TiTaBi (P4/nmm)
functional: hybrid DFT (HSE06)
calculated band gap: 0.00 eV